PET-OMat-S (machine-learned potential) predicts that Al2AuAgO4 (P-6m2, #187) (remark: without LO-TO splitting) has an ω_max(Γ) of 729 cm^-1.

r2SCAN+D3(BJ) gives Sb2AsS2 (C2/m) (at 2 GPa) (remark: without LO-TO splitting) an ω_max(Γ) of 333 cm^-1.

PET-OMat-S (machine-learned potential) gives ordered Sr0.5Ca0.5Te3 (P-4, #81) (remark: without LO-TO splitting) an ω_max(Γ) of 155 cm^-1.

DFT-r2SCAN gives TiP-type molybdenum monocarbide (remark: without LO-TO splitting) an ω_max(Γ) of 699 cm^-1.

DFT-PBEsol gives ZnCuNiLu (R3m, #160) (remark: without LO-TO splitting) an ω_max(Γ) of 249 cm^-1.

PBEsol+SOC predicts that Al2Ag2La (I4/mmm, #139) (under 6 GPa) (remark: without LO-TO splitting) has an ω_max(Γ) of 384 cm^-1.

DFT-r2SCAN predicts that Rh4Mn (I4/m, #87) (remark: not the ground state; without LO-TO splitting) has an ω_max(Γ) of 221 cm^-1.

DFT-r2SCAN gives Bi3Cd4Cs (P4/mmm, #123) (remark: without LO-TO splitting) an ω_max(Γ) of 129 cm^-1.

DFT-PBEsol gives Bi3AgO6 (P2/m, #10) (keeping the CuBi3O6 lattice) (remark: without LO-TO splitting) an ω_max(Γ) of 598 cm^-1.

rVV10 predicts that Pt3SeS5 (R3) (remark: without LO-TO splitting) has an ω_max(Γ) of 325 cm^-1.

DFT-PBEsol predicts that Ga3PSb2 (P3m1, #156) (sheared by +4.5% between the [0001] and [11-20] axes) (remark: without LO-TO splitting) has an ω_max(Γ) of 338 cm^-1.

DFT-PBEsol gives CdLi2I4 (C2/m, #12) (remark: without LO-TO splitting) an ω_max(Γ) of 314 cm^-1.